DFT results

Q: What does r2SCAN+rVV10 give for Ti(NMe2)4 adsorbed on bare β-Si3N4(0001) (coverage 0.67 per nm², reacted: split into TiC6H18N3 (on N and Si) and C2H6N (on Si), 1 Ti-N bond opened) (remark: not checked against measurements; the surface is metastable, as it has a lower form; other products may be lower)?
A: The reactive adsorption energy from the gas (negative if exothermic) is -7.00 eV.

Task: estimate the ωB97M-V//r2SCAN+rVV10 result for atomic nitrogen adsorbed on the GaAs(110) surface with one OH on each topmost Ga atom and one H on each topmost As atom (coverage 0.74 per nm², reacted: NH (with H from the surface, on As and Ga)) (remark: not checked against measurements; the surface is metastable, as it has a lower form; other products may be lower).
Answer: reactive adsorption energy from the gas (negative if exothermic) -3.77 eV